Calculated properties

We ran PBEsol ΔSCF on HSE06+D3(BJ) geometries on an O atom (bonded to 4 Hf at 2.11 to 2.27 Å; 2.6 Å from the defect's centre; 5.0 Å into the amorphous HfO2 from the interface) at an O vacancy (charge 0; 6.4 Å into the amorphous HfO2 from the interface) in a stack of a-HfO2-coated WSe2 monolayer (remark: atoms' shifts narrowly missed their lab check; one small model of the interface) and found that its O 1s core-level shift with respect to the mean binding energy in the interior of a-HfO2 without the defect is 0.24 eV, its O 1s core-level shift in the initial-state approximation, relative to the average for atoms inside the amorphous HfO2 in the absence of the defect is 0.35 eV and its final-state shift ΔEFS(O 1s) vs. the mean line inside a-HfO2 without the defect is -0.11 eV.

When the dissociation of adsorbed HCOOH into adsorbed COOH and H on CH2CHCH2-precovered Ir(211) (1.8 CH2CHCH2 per nm²) (lateral cell area: 1.09 nm²) is calculated with rev-vdW-DF2 (remark: this method missed its lab check on clean surfaces' barriers; the clean surface's value is doubtful), the ETS(covered) − ETS(clean), both relative to the gas phase is 0.08 eV.

When an isolated [110] wire in vacuum, 1.83 nm in diameter, of ruthenium aluminide (space group Pm-3m, #221) (84 atoms/cell, cell formula Al42Ru42) is calculated with PBEsol on rescaled r2SCAN geometries (remark: functionals differ widely on its moments), the DOS at EF is 0.916 states/(eV atom).

We ran RPBE//rev-vdW-DF2 on the reaction Hf(Cp)* → Hf(cyclo[CCHCHCHCH])* + H* on Hf/N-terminated HfN(100) and found that its activation energy from the adsorbed reactant is 1.58 eV.

When a vacancy on the aluminum sublattice neighboring a scandium substitutional on aluminum in aluminum nitride (lowest-energy structure taken separately for each charge) is calculated with DFT-HSE06 (remark: not checked against measurements), the (-2/-3) charge transition level above the VBM at -1.5% hydrostatic volume change is 2.814 eV, the (-2/-3) charge transition level above the VBM at +1.5% hydrostatic volume change is 2.779 eV, the (-2/-3) charge transition level above the VBM at -2% biaxial strain in the (001) plane is 3.169 eV, the (-2/-3) charge transition level above the VBM at +2% biaxial strain in the (001) plane is 2.459 eV, the CTL (-2/-3) from the valence band edge at -1% strain, [100] uniaxial loading, most favourable orientation is 2.869 eV and the CTL (-2/-3) from the valence band edge at +1% strain, [100] uniaxial loading, most favourable orientation is 2.723 eV.

We ran harmonic transition-state theory on RPBE//rev-vdW-DF2 on the reaction SiHCl3* → SiHCl2* + Cl* on Ni-terminated δ-Ni2Si(100) (axes b < a < c) precovered with 22.9 Ni per nm² (1.05 nm² cell) (remark: an adsorbed state may be short-lived; it may split as it lands; the saddle is mainly another motion than the bond's breaking) and found that its log10(k1/s⁻¹), forward step, T = 200 °C is 7.8, its log10(k1/s⁻¹), forward step, T = 300 °C is 8.6 and its log10(k1/s⁻¹), forward step, T = 400 °C is 9.2.

We ran transition-state theory with Eckart tunneling on r2SCAN-D4//ωB97X-D3(BJ) on the protolytic elimination of HF from PtF6 + N2H4 to form Pt(NH2NH)F5 in the gas phase (remark: the same calculation in ωB97M-V missed its lab check on rates; in ωB97M-V at 300 °C it's limited by collisions, so only an upper bound; overstated, as the saddle lies below the reactants; strong spin-orbit coupling is left out) and found that its log10 rate constant (cm3 molecule-1 s-1, 100 °C, high-P limit) is -9.4, its log10 rate constant (cm3 molecule-1 s-1, 200 °C, high-P limit) is -9.3, its log10 rate constant (cm3 molecule-1 s-1, 300 °C, high-P limit) is -9.3 and its log10 rate constant (cm3 molecule-1 s-1, 400 °C, high-P limit) is -9.3.

We ran r2SCAN on r2SCAN+rVV10 geometries on a C atom (in C12H28HfO4; bonded to H, O and 2 C; C-O 1.48 Å, C-C 1.51 Å) of reacted Hf(OiPr)4 (split into C9H21HfO3 (on O) and C3H7O (on Si)) on OH-terminated amorphous SiO2 (4.1 OH nm⁻²) (θ = 0.34 nm⁻²) (remark: one small patch, and a learned potential made the glass; the surface is metastable, as it has a lower form; other products may be lower) and found that its Bader charge on C in the ground state is 0.41 e, its Bader charge of C with the core hole (hole charge included) is -0.60 e and its change in adsorbate Bader electron population from the ground state to the core-hole state (overestimates electron transfer) is 0.11.

When a zirconium substitutional on hafnium neighboring a nitrogen substitutional on oxygen in monoclinic hafnium oxide (space group P2_1/c, #14) (charge 0, spin 1/2, on the O site with 3 Hf at a mean 2.08 Å, about C1 symmetry, nucleus: Zr with 6 O at 2.04 to 2.25 Å and 1 N at 2.19 Å, part of the defect, 2.19 Å from the atom with the most spin) is calculated with DFT-HSE06 (remark: this charge is never the stable one; the isotropic part is numerically unsure by about 3 MHz; the isotropic part lacks core polarization), the smallest-magnitude principal value of the ⁹¹Zr hyperfine tensor is 8.88 MHz, the intermediate-magnitude principal value of the ⁹¹Zr hyperfine tensor is 9.97 MHz and the ⁹¹Zr principal hyperfine coupling constant of largest magnitude is 11.1 MHz.

We ran harmonic transition-state theory on optB88-vdW//rev-vdW-DF2 on the reaction Mo((CH3)3CN)2(N(CH3)2)2* + O* → Mo((CH3)3CN)2(CH3NCH2)(N(CH3)2)* + OH* on Mo(321) precovered with 7.8 O per nm² (lateral cell area: 1.67 nm²) (remark: the same calculation in rev-vdW-DF2 missed its lab check on clean surfaces' barriers; the layer rearranges into a higher form than its reference, and a lower one may exist; it may split as it lands; may be too fast, as any rise to the separated fragments isn't counted) and found that its lg(kf/s⁻¹) at 200 °C, site-normalised, unit coverages is -6.6, its lg(kf/s⁻¹) at 300 °C, site-normalised, unit coverages is -3.2 and its lg(kf/s⁻¹) at 400 °C, site-normalised, unit coverages is -0.7.

When a hafnium substitutional on zirconium neighboring a germanium substitutional on zirconium in baddeleyite (zirconia) (charge -2, atom: Hf with 7 O at 2.05 to 2.26 Å, part of the defect) is calculated with HSE06 ΔSCF on r2SCAN geometries (remark: such values missed their lab check, which had only other elements; the frozen core may make Hf's shifts 10 to 20% too large), the Hf 4f BE shift referenced to the hafnium-on-zirconium defect with charge 0 is -0.40 eV.

We ran r2SCAN ΔSCF on HSE06 geometries on an O atom (bonded to 1 Si at 1.63 Å and 2 In at 2.10 to 2.47 Å; 2.9 Å from the defect's centre; 1.5 Å into the amorphous InGaZnO4 from the interface) at an O vacancy with added N (charge 0; spin moment 1 μB; 1.3 Å into the amorphous InGaZnO4 from the interface) in a stack of amorphous SiO2 on an amorphous InGaZnO4 substrate (remark: atoms' shifts narrowly missed their lab check; one small model of the interface; the mean of any spin-split line) and found that its O 1s core-level shift with respect to the mean binding energy in the interior of a-InGaZnO4 without the defect is -0.39 eV.

We ran PBEsol ΔSCF on r2SCAN+rVV10 geometries on a surface O atom (bonded to 2 Ga, and to Zn of the adsorbate; 1.8 Å below the adsorbate-free surface's top heavy atom; one of 2 alike) beside the adsorbed product of the step O-H* + O-ZnEt* → (O)2Zn* + C2H6 (earlier: ZnEt2 binds at O-H and loses Et as C2H6) on (010)-oriented β-Ga2O3 with a hydroxylated surface (terminal OH: 5.8 × 10¹⁴ cm⁻², bridging OH: 5.8 × 10¹⁴ cm⁻²) (θ = 0.73 nm⁻²) (remark: its lab check passed, but had no case like this; the product may have lower forms) and found that its binding energy Eb of the oxygen 1s level with respect to the vacuum level of the surface without adsorbates (calibrated to one measured line) is 535.43 eV and its ΔEB(O 1s) relative to the substrate line is -0.35 eV.

When Ni at the Σ7 twist grain boundary on the (111) plane of fcc Cu (solute coverage of one atom per 1.16 nm²) is calculated with DFT-PBEsol (remark: the same calculation in r2SCAN missed its lab check), the segregation energy at the preferred site with respect to the substitutional position in bulk Cu (negative = exothermic) is 0.02 eV.

When the fluorine-on-oxygen substitutional defect in amorphous indium-gallium-zinc oxide (In:Ga:Zn molar ratio of 5:1:6) (where the host O had one 1.84 Å bond to Ga and two bonds to In of 2.06 and 2.16 Å) is calculated with HISS (remark: a learned potential made the glass; not checked against measurements; one site in one model; one of its charges may have a lower form; includes a lasting rearrangement of the glass), the (1+/1-) thermodynamic transition level below the conduction band edge is -0.73 eV.

We ran r2SCAN+rVV10 on mixed H/I-terminated Si(110), made from the one-H-per-top-Si-atom surface by replacing 4.8 H per nm² with I (A = 1.25 nm² per surface cell) (remark: this method missed its lab check on level shifts) and found that its shift of the vacuum level from the unmodified surface, relative to the potential deep in the slab is 0.53 eV.